Task: estimate the PET-MAD-S 1.6 (machine-learned potential) result for ZnSiAsSb (R3m).
Answer: V/N 24.7 Å³ per atom